formula; system; functional; remark; result
GaP (F-43m) with B on 3.12% of the Ga sites (7.7×10²⁰ cm⁻³); periodic array of neutral dopants, at the undoped r2SCAN lattice, no spin-orbit coupling; LAK on r2SCAN geometries; not checked against measurements; free carriers per dopant in the host bands 0.00
Ga-site-doped GaN (P63mc, [Ca]/([Ca]+[Ga]) = 6.25%, N_Ca = 2.7×10²¹ cm⁻³); periodic charge-neutral doping, pristine r2SCAN lattice constants, SOC not included; HSE06 on r2SCAN geometries; "not checked against measurements; one dopant per cell can't show mixed charge states"; free carriers per dopant in the host bands 0.00
Pb-doped ZnO (P63mc, 1.39% of Zn sites substituted, 5.9×10²⁰ cm⁻³); periodic charge-neutral doping, pristine r2SCAN lattice constants, SOC not included; LAK on r2SCAN geometries; "not checked against measurements; one dopant per cell can't show mixed charge states"; free carriers per dopant in the host bands 0.00
N-site-doped GaN (P63mc, [As]/([As]+[N]) = 6.25%, N_As = 2.7×10²¹ cm⁻³); periodic charge-neutral doping, pristine r2SCAN lattice constants, SOC not included; HSE06 on r2SCAN geometries; not checked against measurements; "free carriers per dopant in the host bands 0.00; theoretical bandgap of the undoped material 3.199 eV; theoretical energy gap between the highest occupied and lowest unoccupied bands of the doped cell on the k-point mesh 1.911 eV"
Si3Ge (P-4m2) with Pb on 4.17% of the Si sites (1.5×10²¹ cm⁻³); ordered alloy, periodic array of neutral dopants, site beside 2 Si and 2 Ge, at the undoped r2SCAN lattice, site symmetry mm2, no spin-orbit coupling; LAK on r2SCAN geometries; "not checked against measurements; another form is close in energy, and other methods may prefer it"; free carriers per dopant in the host bands 0.00
Se-substituted 2H-MoTe2 (P63/mmc, 1% of Te replaced, N_Se = 2.6×10²⁰ cm⁻³); layered bulk crystal, periodic neutral dopants, pristine r2SCAN+rVV10 cell, no SOC; TASK on r2SCAN+rVV10 geometries; not checked against measurements; free carriers per dopant in the host bands 0.00
β-Ga2O3 (C2/m) with Lu on 1.67% of the Ga sites (6.3×10²⁰ cm⁻³); periodic array of neutral dopants, site beside 6 O, at the undoped r2SCAN lattice, no spin-orbit coupling; DFT-r2SCAN; not checked against measurements; free carriers per dopant in the host bands 0.00
anatase TiO2 (I41/amd) doped with Si on 3.12% of the Ti sites (9.1×10²⁰ cm⁻³); periodic charge-neutral doping, pristine r2SCAN lattice constants, SOC not included; TASK on r2SCAN geometries; not checked against measurements; free carriers per dopant in the host bands 0.00